DFT results

Formula, Space group, Case, Functional, Remark, Result
"Si-N bond breaking by H2O (H3PO4-assisted, aqueous, Si3N4 cluster model Si(NH2)3-NH2)", -, "3 additional explicit water molecules, 1 M etchant, associative mechanism", ωB97M-V/C-PCM//B3LYP-D4, this method missed its lab check, "Gibbs free energy of the reactant complex relative to the separated reactants at 25 °C -12.8 kJ mol⁻¹; ΔG‡(TS1) vs. separated reactants (Si–O formation, 25 °C) 39.4 kJ mol⁻¹; Gibbs free energy of the first intermediate (adduct) relative to the separated reactants at 25 °C -1.0 kJ mol⁻¹; G_rel of the 2nd TS (H transfer, 25 °C, reference: reactants at infinite separation) 15.2 kJ mol⁻¹; Gibbs energy ΔG of the 2nd intermediate (addition complex) relative to the infinitely separated reactants at 25 °C 9.3 kJ mol⁻¹; free energy of adduct intermediate IM3 with respect to the isolated reactants at 25 °C -62.2 kJ mol⁻¹"
(100) slab in vacuum with 8 cation layers cleaved from bulk θ-Al2O3 (space group C2/m), -, "orientation given in the axes of a 11.8 × 2.9 × 5.6 Å cell, both faces clean", r2SCAN+rVV10, not checked against measurements; the k-mesh can miss a band edge, mean IE of the two faces 7.08 eV; E_vac − E_CBM averaged over both faces 1.90 eV; theoretical energy gap (counting any surface states) 5.2 eV
B2 RhIn, -, r²SCAN geometry, r2SCAN+SOC, the lattice has imaginary phonons at 295 K in one or more functionals, ballistic conductance per unit area across the (001) plane 0.587 ×10¹⁵ S/m²; ballistic conductance per unit area across the (110) plane 0.540 ×10¹⁵ S/m²; ballistic conductance per unit area across the (111) plane 0.557 ×10¹⁵ S/m²
the gas-phase dissociative ionization e⁻ + MoHF5 → MoF5 + H⁺ + 2 e⁻, -, -, r2SCAN-D4//ωB97X-D3(BJ), not checked against measurements, thermochemical threshold E_th(0 K) 15.00 eV
an interstitial N2 molecule in amorphous In-Ga-Zn oxide (In:Ga:Zn = 2:2:1), -, "at a site beside a void where it rests at charge 0 as an N2 molecule, with N bonded to In at 2.61 Å, and N bonded to no metal, Fermi level at the conduction band minimum, against N2 gas", HSE06 (relaxed in HSE06), a learned potential made the glass; not checked against measurements; without dispersion; one site in one model, ΔE_f (charge 0) 1.84 eV
amorphous In-Zn oxide (In:Zn = 5:1), -, "O atom (bonded to 2 In and 1 Zn at 1.93 to 2.09 Å), defect-free, quenched sample 2", LAK on r2SCAN geometries, such values missed their lab check; a learned potential made the glass, C_Q(¹⁷O) 4.20 MHz
anatase cell of 8 TiO2 units with 1 In and 1 Ta occupying Ti positions, -, "stress-free, lowest-energy arrangement identified", PBEsol, the same calculation in r2SCAN+rVV10 missed its lab check; these methods wrongly put other TiO2 phases below rutile, total-energy difference (this phase minus rutile) -37.1 meV per formula unit
tetragonal zirconium silicate (ZrSiO4), I41/amd, "complex formed by a vacant O site and the H interstitial (Va_O–H_i), charge -1, C1 symmetry, local vibrational mode: the 2nd highest of 2", r2SCAN, may lie within the host's longitudinal optical band, harmonic isotopic shift on replacing ¹⁶O with ¹⁸O at a site 2.21 Å from the defect's H -5.2 cm⁻¹
interstitial C at the coincidence interface of B20 CoSi(001) with bcc Ta(110), -, "one solute per 1.15 nm² of interface, lattice-matched at 6:15 surface cells with a 1° twist, mismatch strain of 2.7% and -3.2% taken up by Ta", r2SCAN, "not checked against measurements; an idealized interface, with no sites tried inside the Ta; the host has moments that may be an artifact; the interface was relaxed in a higher electronic state; the conductor would break within itself first", free-surface segregation energy from an interstitial site in bulk CoSi (negative if bound) (solute on the Ta fracture surface) -5.96 eV
gaseous FeCl2(CO)4, -, name: tetracarbonyldichloroiron, ωB97M-V//ωB97X-D3(BJ), -, proportion of Fe 3d character in the extra electron's orbital in the optimised anion structure 68 %; proportion of Cl 3p character in the extra electron's orbital in the optimised anion structure 23 %; rms radius of the added electron's orbital at the anion equilibrium geometry 1.6 angstrom
N on O's site in amorphous InGaZnO4 of low density (4.75 g/cm³), -, "at an O site originally bonded to Ga at 1.88 Å, Zn at 2.01 Å, In at 2.26 Å, In at 2.45 Å", DD-PBE0, "a learned potential made the glass; not checked against measurements, and a related check on crystals missed; a single hole may be bound too weakly; one site in one model", (0/+1) CTL below the CBM 1.06 eV; (-1/0) CTL below the CBM 1.61 eV; (0/+1) CTL above the VBM 3.04 eV; (-1/0) CTL above the VBM 2.49 eV
wurtzite-type GaN with zinc substituted on 8.33% and titanium on 8.33% of the cation sites, -, "cell and ions relaxed to zero stress, single Ga40Zn4Ti4N48 SQS cell", HSE06, not checked against measurements, longitudinal sound velocity v_33^D 7.83 km s⁻¹
amorphous IrAl (a-IrAl), -, melted and then quenched, PBEsol, a learned potential made the glass, shortest Al–Al distance 2.50 angstrom; Al–Ir distance of closest approach 2.35 angstrom; shortest Ir–Ir distance 2.52 angstrom
reaction Al(CH3CH(CH2)CH3)3(g) + RuCp2(g) → RuAl(s) + 2 CpH(g) + 3 CH3C(CH2)CH3(g) + 1/2 H2(g), -, -, CCSD(T) with measured sublimation enthalpies and rev-vdW-DF2's formation energy of the solid, -, reaction enthalpy at 298 K 1.13 eV
CH3C(C)CH on N/Ru(0001) at an N precoverage of 3.9 atoms/nm², -, surface cell area 1.02 nm², rev-vdW-DF2, "this method missed its lab check on clean surfaces; the layer rearranges into a higher form than its reference, and a lower one may exist; the search may have missed a lower arrangement of the layer", formation energy relative to CH4(g) and H2(g) 3.55 eV; change in adsorption energy relative to the clean surface (positive = weaker binding) 0.65 eV
*SiHOC(CF3)(CHC(CF3)(O)) dissociation to *hfac + *SiH on Rh(211), -, hfac: hexafluoroacetylacetonate, RPBE//rev-vdW-DF2, not checked against measurements, reaction energy for separately adsorbed reactants and products -0.09 eV